compound	system	theory	remark	result
amorphous SiO2 with 4.1 OH per 100 Å² of surface	MoO2Cl2 adsorbed on a full inhibitor layer of acetic acid (bound by AcOH + OH* → C2H3O2* + H2O; 3.4 per nm²), less one molecule per cell,, cell footprint 1.45 nm², gas pressure set to 10 Pa	transition-state theory on ωB97M-V//r2SCAN+rVV10	not checked against measurements; one patch of a glass that a learned potential made; the slab has a lower form; with estimated vibrations	log10 θ_mol,eq (fractional, non-reactive) at 400 °C -7.0
pristine Ru(0001)	HfCl4 adsorbed on a full inhibitor layer of iodoethane (bound by EtI → C2H4* + I* + ½ H2; 2.5 per nm²), less one molecule per cell,, cell footprint 1.57 nm², gas pressure set to 10 Pa	transition-state theory on optB88-vdW//r2SCAN+rVV10	not checked against measurements; with estimated vibrations	log10 θ_mol,eq (fractional, non-reactive) at 250 °C 0.0
bare TiN(100) surface	TiCl4 adsorbed on a full inhibitor layer of acetylacetone (enol) (bound by Hacac → C5H7O2* + ½ H2; 3.4 per nm²), cell footprint 1.78 nm², gas pressure set to 10 Pa	transition-state theory on r2SCAN+rVV10	not checked against measurements; the adsorbed precursor is ionized, so this holds only at about one per cell; with estimated vibrations	log10 θ_mol,eq (fractional, non-reactive) at 250 °C -3.3
amorphous HfO2 with 6.7 OH per 100 Å² of surface	bis(ethylcyclopentadienyl)ruthenium adsorbed on a full inhibitor layer of acetylacetone (enol) (bound by Hacac + OH* → C5H7O2* + H2O; 3.3 per nm²), cell footprint 1.19 nm², gas pressure set to 10 Pa	transition-state theory on ωB97M-V//r2SCAN+rVV10	not checked against measurements; crowded by its periodic images; one patch of a glass that a learned potential made; with estimated vibrations	log10 θ_mol,eq (fractional, non-reactive) at 250 °C -6.1
pristine Mo(110)	phenol adsorbed, cell footprint 1.12 nm², gas pressure set to 10 Pa	transition-state theory on r2SCAN+rVV10	-	log10 θ_mol,eq (fractional, non-reactive) at 250 °C 0.0
Cu2O(100) surface bearing 5.6 bridging OH groups per nm², representing the native oxide of copper	tricarbonyl(trimethylenemethane)ruthenium adsorbed on a full inhibitor layer of butanethiol (bound by BuSH + OH* → C4H9S* + H2O; 5.6 per nm²), cell footprint 1.43 nm², gas pressure set to 10 Pa	transition-state theory on HSE06-D3(BJ)//r2SCAN+rVV10	not checked against measurements; with estimated vibrations	log10 θ_mol,eq (fractional, non-reactive) at 250 °C -10.9
bare W(110)	AlCl3 adsorbed on a full inhibitor layer of (dimethylamino)trimethylsilane (bound by SiMe3(NMe2) → SiC5H14N* + ½ H2; 2.0 per nm²), 1.48 nm² cell, gas at 10 Pa	transition-state theory on r2SCAN+rVV10	not checked against measurements; with estimated vibrations	log10 θ_mol,eq (fractional, non-reactive) at 250 °C -0.2
amorphous Al2O3 with 7.2 OH per 100 Å² of surface	dicarbonyl(methylcyclopentadienyl)(nitrosyl)molybdenum adsorbed, cell footprint 1.11 nm², gas pressure set to 10 Pa	transition-state theory on r2SCAN+rVV10	not checked against measurements; one patch of a glass that a learned potential made; the slab has a lower form	log10 θ_mol,eq (fractional, non-reactive) at 250 °C -4.8
pristine Pt(111)	tetrakis(tert-butoxo)hafnium adsorbed, cell footprint 1.67 nm², gas pressure set to 10 Pa	transition-state theory on r2SCAN+rVV10	its electronic state is in doubt	log10 θ_mol,eq (fractional, non-reactive) at 250 °C 0.0
hydroxylated monoclinic ZrO2(-111) with 4.5 bridging OH nm⁻²	MoCl5 adsorbed, cell footprint 1.33 nm², gas pressure set to 10 Pa	transition-state theory on ωB97M-V//r2SCAN+rVV10	not checked against measurements; includes a rearrangement of the surface	log10 θ_mol,eq (fractional, non-reactive) at 250 °C 0.0
pristine Cu(111)	tricarbonyl(trimethylenemethane)ruthenium adsorbed on a full inhibitor layer of pyridine (bound by pyridine → C5H4N* + ½ H2; 4.7 per nm²), less one molecule per cell,, cell footprint 1.48 nm², gas pressure set to 10 Pa	transition-state theory on optB88-vdW//r2SCAN+rVV10	not checked against measurements; with estimated vibrations	log10 θ_mol,eq (fractional, non-reactive) at 250 °C -7.3
(0001)-oriented β-Si3N4 surface exposing 6.0 Si-H sites/nm² and 6.0 NH sites/nm²	(dimethylamino)trimethylsilane adsorbed, cell footprint 1.50 nm², gas pressure set to 10 Pa	transition-state theory on r2SCAN+rVV10	not checked against measurements	log10 θ_mol,eq (fractional, non-reactive) at 250 °C -8.9
amorphous Ta2O5 with 4.7 OH per 100 Å² of surface	dicarbonyl(cyclopentadienyl)(ethyl)ruthenium adsorbed, cell footprint 1.27 nm², gas pressure set to 10 Pa	transition-state theory on HSE06-D3(BJ)//r2SCAN+rVV10	not checked against measurements; one patch of a glass that a learned potential made; the slab has a lower form	log10 θ_mol,eq (fractional, non-reactive) at 250 °C -2.3
bare C54-TiSi2(001)	trimethoxy(propyl)silane adsorbed, 1.57 nm² cell, gas at 10 Pa	transition-state theory on optB88-vdW//r2SCAN+rVV10	not checked against measurements; a lower, reacted state exists; includes a rearrangement of the surface; the slab has a lower form	log10 θ_mol,eq (fractional, non-reactive) at 250 °C 0.0
4H-SiC(0001) with 1 ML of H (one atop each surface Si)	(dimethylamino)trimethylsilane adsorbed, cell footprint 0.98 nm², gas pressure set to 10 Pa	transition-state theory on r2SCAN+rVV10	not checked against measurements; on the hexagonally stacked one of this polytype's two terraces	log10 θ_mol,eq (fractional, non-reactive) at 250 °C -9.3
amorphous WO3 with 4.1 OH per nm² (a model of tungsten's native oxide)	Mo(CO)6 adsorbed, 1.46 nm² cell, gas at 10 Pa	transition-state theory on r2SCAN+rVV10	not checked against measurements; one patch of a glass that a learned potential made	log10 θ_mol,eq (fractional, non-reactive) at 250 °C -7.7